Ir3Fe3Pt [Cmcm] | MACE-MPA-0 (machine-learned potential) | formation energy: -0.04 eV/atom
As1 Au2 Ba2 Bi1 P2 Pt2 [P4mm, #99] | GGA-PBEsol | formation energy: -0.75 eV/atom
Na2Li2IrO4 [C2/m] | LDA (remark: doubtful: it includes the strain energy of another functional's geometry) | formation energy: -1.69 eV/atom
SrHg4Ge3 [P4/mmm] | r²SCAN | formation energy: -0.09 eV/atom
Y4InTe2S [I4/mmm] | GGA-PBEsol | formation energy: -1.29 eV/atom
Ge3 S1 Sn3 Te5 [Cm, #8] | r²SCAN | formation energy: -0.15 eV/atom
C4 V2 W1 Zr1 [C2/m, #12] | LDA (remark: doubtful: it includes the strain energy of another functional's geometry) | formation energy: -0.41 eV/atom
Co1 Cu2 Mo1 [P4/mmm, #123] | GGA-PBEsol | formation energy: 0.34 eV/atom
Ag1 K2 S6 Yb3 [C2/m, #12] | r²SCAN (remark: doubtful) | formation energy: -1.66 eV/atom
Co3NiCu2 [P4mm] | PET-OMat-S (machine-learned potential) | formation energy: 0.06 eV/atom
Dy4 S2 Si1 Sn1 [I4̄m2, #119] | SevenNet-0 (machine-learned potential) | formation energy: -1.36 eV/atom
PtAgCuAl [Pmmm] | r²SCAN | formation energy: -0.37 eV/atom
Mo6 Ta2 W1 [C2/m, #12] | MACE-MPA-0 (machine-learned potential) | formation energy: -0.10 eV/atom
S2 Sb2 Se1 [R3m, #160] | PET-OMAD-S+D3(BJ) (machine-learned potential) | formation energy: -0.33 eV/atom
Cd2 K2 Sr1 Te4 [C2/m, #12] | GGA-PBEsol | formation energy: -0.93 eV/atom
Cl2 F1 Sn1 [I4/mmm, #139] | HSE | formation energy: -1.43 eV/atom
Sb5 Se4 [I4/m, #87] | r²SCAN | formation energy: 0.04 eV/atom
Ni1 Pd2 Sn1 [P4/mmm, #123] | r²SCAN | formation energy: -0.34 eV/atom
Al2 Ge1 Mg1 O6 [R3̄, #148] | LDA | formation energy: -2.89 eV/atom
Br4 Cu2 K1 Rb5 [C2/m, #12] | HSE | formation energy: -1.12 eV/atom
Ba2 Ca1 Ru1 S6 [I4/m, #87] | MACE-MPA-0 (machine-learned potential) | formation energy: -1.19 eV/atom
Au1 Sc2 Tl1 [P4/mmm, #123] | mBEEF | formation energy: -0.73 eV/atom
YSc2Ga2N5 [I4/mmm] | r²SCAN | formation energy: -1.22 eV/atom
Ga1 Se3 Y1 [Pnma, #62] | MACE-MPA-0+D3(BJ) (machine-learned potential) | formation energy: -1.19 eV/atom
Cu1 Eu1 H1 S1 [P4/nmm, #129] | SevenNet-l3i5 (machine-learned potential) | formation energy: -0.84 eV/atom
C2H12B2N2 [P21/c] | rVV10 | formation energy: -0.26 eV/atom
Zr2Ti2Ag [Cmmm] | HSE | formation energy: 0.05 eV/atom
Cu1 Ru1 Sc1 Sn1 [F4̄3m, #216] | r²SCAN | formation energy: -0.35 eV/atom
Tl1 Zr5 [Amm2, #38] | r²SCAN-L (remark: doubtful: it includes the strain energy of another functional's geometry) | formation energy: 0.01 eV/atom
H1 O2 Pb1 V1 [P4/mmm, #123] | GGA-PBEsol | formation energy: -1.22 eV/atom
CoAgCuAl [Pmmm] | SCAN (remark: doubtful: it includes the strain energy of another functional's geometry) | formation energy: -0.01 eV/atom
Br4 O1 Te1 [I4/m, #87] | r²SCAN (remark: doubtful: it includes the strain energy of another functional's geometry) | formation energy: -0.40 eV/atom